DFT results

formula  symmetry  case  theory  volume [Å³/atom]
Sn3Ge8Pb  P3m1  -2.25% biaxial strain in the (11-20) plane  DFT (PBEsol)  26